Computed values

Formula & System & Theory & Result \\
\hline
two-atom system of uncharged Cl and Re in free space & putative electronic ground state & scalar-relativistic r²SCAN & energy spacing of the two most stable electronic configurations identified at an interatomic distance of 2 Å 0.45 eV \\
two-atom system of uncharged Cl and Xe in free space & putative electronic ground state & scalar-relativistic r²SCAN & energy spacing of the two most stable electronic configurations identified at an interatomic distance of 0.25 Å 0.27 eV; energy spacing of the two most stable electronic configurations identified at an interatomic distance of 0.3 Å 0.95 eV; energy spacing of the two most stable electronic configurations identified at an interatomic distance of 0.35 Å 0.22 eV; energy spacing of the two most stable electronic configurations identified at an interatomic distance of 0.4 Å 0.50 eV; energy spacing of the two most stable electronic configurations identified at an interatomic distance of 0.45 Å 0.32 eV; energy spacing of the two most stable electronic configurations identified at an interatomic distance of 0.6 Å 0.21 eV \\
two-atom system of uncharged Sn and Sb in free space & putative electronic ground state & scalar-relativistic r²SCAN & energy spacing of the two most stable electronic configurations identified at an interatomic distance of 0.5 Å 0.23 eV; energy spacing of the two most stable electronic configurations identified at an interatomic distance of 0.6 Å 0.86 eV; energy spacing of the two most stable electronic configurations identified at an interatomic distance of 0.7 Å 0.17 eV; energy spacing of the two most stable electronic configurations identified at an interatomic distance of 0.8 Å 0.14 eV; energy spacing of the two most stable electronic configurations identified at an interatomic distance of 0.9 Å 0.92 eV; energy spacing of the two most stable electronic configurations identified at an interatomic distance of 2.2 Å 0.56 eV \\
two-atom system of uncharged Au and Pb in free space & putative electronic ground state & scalar-relativistic r²SCAN & energy spacing of the two most stable electronic configurations identified at an interatomic distance of 0.45 Å 0.79 eV; energy spacing of the two most stable electronic configurations identified at an interatomic distance of 1.3 Å 0.60 eV; energy spacing of the two most stable electronic configurations identified at an interatomic distance of 1.5 Å 0.07 eV; energy spacing of the two most stable electronic configurations identified at an interatomic distance of 1.6 Å 0.60 eV \\
two-atom system of uncharged Si and V in free space & putative electronic ground state & scalar-relativistic r²SCAN & energy spacing of the two most stable electronic configurations identified at an interatomic distance of 0.7 Å 0.57 eV; energy spacing of the two most stable electronic configurations identified at an interatomic distance of 0.8 Å 0.05 eV; energy spacing of the two most stable electronic configurations identified at an interatomic distance of 0.9 Å 0.09 eV; energy spacing of the two most stable electronic configurations identified at an interatomic distance of 1 Å 0.80 eV; energy spacing of the two most stable electronic configurations identified at an interatomic distance of 1.2 Å 0.80 eV; energy spacing of the two most stable electronic configurations identified at an interatomic distance of 1.3 Å 0.13 eV \\
two-atom system of uncharged K and Nb in free space & putative electronic ground state & scalar-relativistic r²SCAN & energy spacing of the two most stable electronic configurations identified at an interatomic distance of 0.6 Å 0.11 eV; energy spacing of the two most stable electronic configurations identified at an interatomic distance of 0.7 Å 0.90 eV; energy spacing of the two most stable electronic configurations identified at an interatomic distance of 0.8 Å 0.30 eV; energy spacing of the two most stable electronic configurations identified at an interatomic distance of 1 Å 0.60 eV; energy spacing of the two most stable electronic configurations identified at an interatomic distance of 1.1 Å 0.60 eV; energy spacing of the two most stable electronic configurations identified at an interatomic distance of 1.2 Å 0.60 eV \\
two-atom system of uncharged He and Ba in free space & putative electronic ground state & scalar-relativistic r²SCAN & energy spacing of the two most stable electronic configurations identified at an interatomic distance of 0.8 Å 0.21 eV; energy spacing of the two most stable electronic configurations identified at an interatomic distance of 0.9 Å 0.17 eV; energy spacing of the two most stable electronic configurations identified at an interatomic distance of 1 Å 0.10 eV; energy spacing of the two most stable electronic configurations identified at an interatomic distance of 1.1 Å 0.04 eV; energy spacing of the two most stable electronic configurations identified at an interatomic distance of 1.2 Å 0.01 eV; energy spacing of the two most stable electronic configurations identified at an interatomic distance of 1.3 Å 0.06 eV \\
two-atom system of uncharged Rb and Ba in free space & putative electronic ground state & scalar-relativistic r²SCAN & energy spacing of the two most stable electronic configurations identified at an interatomic distance of 3.25 Å 0.29 eV; energy spacing of the two most stable electronic configurations identified at an interatomic distance of 3.5 Å 0.24 eV; energy spacing of the two most stable electronic configurations identified at an interatomic distance of 3.75 Å 0.09 eV; energy spacing of the two most stable electronic configurations identified at an interatomic distance of 4 Å 0.07 eV \\
two-atom system of uncharged In and Re in free space & putative electronic ground state & scalar-relativistic r²SCAN & energy spacing of the two most stable electronic configurations identified at an interatomic distance of 0.4 Å 0.02 eV; energy spacing of the two most stable electronic configurations identified at an interatomic distance of 0.45 Å 0.45 eV; energy spacing of the two most stable electronic configurations identified at an interatomic distance of 0.6 Å 0.36 eV; energy spacing of the two most stable electronic configurations identified at an interatomic distance of 0.7 Å 0.52 eV; energy spacing of the two most stable electronic configurations identified at an interatomic distance of 0.8 Å 0.30 eV; energy spacing of the two most stable electronic configurations identified at an interatomic distance of 0.9 Å 0.02 eV \\
two-atom system of uncharged Cs and Lu in free space & putative electronic ground state & scalar-relativistic r²SCAN & energy spacing of the two most stable electronic configurations identified at an interatomic distance of 1.4 Å 0.15 eV; energy spacing of the two most stable electronic configurations identified at an interatomic distance of 1.5 Å 0.36 eV; energy spacing of the two most stable electronic configurations identified at an interatomic distance of 1.6 Å 0.13 eV; energy spacing of the two most stable electronic configurations identified at an interatomic distance of 1.8 Å 0.01 eV; energy spacing of the two most stable electronic configurations identified at an interatomic distance of 2 Å 0.18 eV; energy spacing of the two most stable electronic configurations identified at an interatomic distance of 2.2 Å 0.38 eV \\
an isolated pair of neutral He and Zr atoms & lowest electronic state found & scalar-relativistic r²SCAN & energy spacing of the two most stable electronic configurations identified at an interatomic distance of 0.1 Å 0.24 eV; energy spacing of the two most stable electronic configurations identified at an interatomic distance of 0.125 Å 0.25 eV; energy spacing of the two most stable electronic configurations identified at an interatomic distance of 0.15 Å 0.29 eV; energy spacing of the two most stable electronic configurations identified at an interatomic distance of 0.2 Å 0.13 eV; energy spacing of the two most stable electronic configurations identified at an interatomic distance of 0.25 Å 0.26 eV; energy spacing of the two most stable electronic configurations identified at an interatomic distance of 0.3 Å 0.36 eV \\
two-atom system of uncharged Be and Hf in free space & putative electronic ground state & scalar-relativistic r²SCAN & energy spacing of the two most stable electronic configurations identified at an interatomic distance of 1.5 Å 0.82 eV; energy spacing of the two most stable electronic configurations identified at an interatomic distance of 1.6 Å 0.51 eV; energy spacing of the two most stable electronic configurations identified at an interatomic distance of 2 Å 0.17 eV; energy spacing of the two most stable electronic configurations identified at an interatomic distance of 2.2 Å 0.16 eV \\
two-atom system of uncharged Sr and Cd in free space & putative electronic ground state & scalar-relativistic r²SCAN & energy spacing of the two most stable electronic configurations identified at an interatomic distance of 3.25 Å 0.63 eV; energy spacing of the two most stable electronic configurations identified at an interatomic distance of 3.5 Å 0.84 eV \\
an isolated pair of neutral Ru and Hg atoms & lowest electronic state found & scalar-relativistic r²SCAN & energy spacing of the two most stable electronic configurations identified at an interatomic distance of 1 Å 0.71 eV; energy spacing of the two most stable electronic configurations identified at an interatomic distance of 1.1 Å 0.45 eV; energy spacing of the two most stable electronic configurations identified at an interatomic distance of 1.2 Å 0.14 eV; energy spacing of the two most stable electronic configurations identified at an interatomic distance of 1.3 Å 0.41 eV; energy spacing of the two most stable electronic configurations identified at an interatomic distance of 1.4 Å 0.33 eV; energy spacing of the two most stable electronic configurations identified at an interatomic distance of 1.5 Å 0.10 eV \\
two-atom system of uncharged Ca and Ga in free space & putative electronic ground state & scalar-relativistic r²SCAN & energy spacing of the two most stable electronic configurations identified at an interatomic distance of 0.9 Å 0.45 eV; energy spacing of the two most stable electronic configurations identified at an interatomic distance of 1.1 Å 0.48 eV; energy spacing of the two most stable electronic configurations identified at an interatomic distance of 1.2 Å 0.64 eV; energy spacing of the two most stable electronic configurations identified at an interatomic distance of 1.3 Å 0.57 eV; energy spacing of the two most stable electronic configurations identified at an interatomic distance of 1.4 Å 0.43 eV; energy spacing of the two most stable electronic configurations identified at an interatomic distance of 1.5 Å 0.27 eV \\
two-atom system of uncharged He and In in free space & putative electronic ground state & scalar-relativistic r²SCAN & energy spacing of the two most stable electronic configurations identified at an interatomic distance of 0.2 Å 0.99 eV; energy spacing of the two most stable electronic configurations identified at an interatomic distance of 0.25 Å 0.61 eV; energy spacing of the two most stable electronic configurations identified at an interatomic distance of 0.3 Å 0.24 eV; energy spacing of the two most stable electronic configurations identified at an interatomic distance of 0.35 Å 0.11 eV; energy spacing of the two most stable electronic configurations identified at an interatomic distance of 0.4 Å 0.11 eV; energy spacing of the two most stable electronic configurations identified at an interatomic distance of 0.45 Å 0.15 eV \\